| Formula | Space group | Case | Method | Remark | Highest zone-center phonon frequency [cm-1] |
|---|---|---|---|---|---|
| Zn3Ca2O5 | R3m, No. 160 | - | MACE-MPA-0 (machine-learned potential) | without LO-TO splitting | 544 |
| TaTlRa2O6 | Fm-3m, No. 225 | - | PET-MAD-S 1.6 (machine-learned potential) | without LO-TO splitting | 743 |
| ZnHgBeS3 | Imm2, No. 44 | under biaxial strain of +1.5% in the (100) plane, other dimensions fixed | DFT (r2SCAN) | without LO-TO splitting | 526 |
| CaNa2SbH | P4/mmm, No. 123 | - | vdW-DF2 | without LO-TO splitting | 737 |
| BiCdP | C2, No. 5 | - | DFT (PBEsol) | without LO-TO splitting | 408 |
| HfZnN2 | I-42d, No. 122 | - | r²SCAN+D3(BJ) | without LO-TO splitting | 758 |
| FeGaO3 | P63/mmc | - | DFT (PBEsol) | not the ground state; without LO-TO splitting | 661 |
| HBr phase III | - | P = 1 GPa | rVV10 | without LO-TO splitting | 2148 |